Calculated properties

r2SCAN meta-GGA gives TiMn2Rh (P4/nmm) a calculated VBM–CBM gap of 0.00 eV.

r2SCAN+U+rVV10 gives NaFeO(SeO3) (P212121) a calculated VBM–CBM gap of 2.33 eV.

r2SCAN meta-GGA gives RhAs3 (Im-3) a calculated VBM–CBM gap of 0.00 eV.

As measured, GeSe (Pnma) has a band gap of 1.08 eV (indirect). optB86b-vdW gives GeSe (P21/m) a calculated VBM–CBM gap of 0.06 eV.